DFT results

Task: estimate the PBEsol result for a (010) film of MoRuNi (about 8 Å thick (on the ordered crystal's own axes)).
Answer: lattice constant a 4.593 Å, lattice constant b 4.607 Å, mean distance to the nearest neighbour 2.507 Å and height between the outermost atoms 6.229 Å

Q: What does HISS give for a (100)-oriented surface of Cl3FRb2V [Immm] (6.3 Å film) (remark: not the ground state)?
A: The electron affinity is 1.3 eV.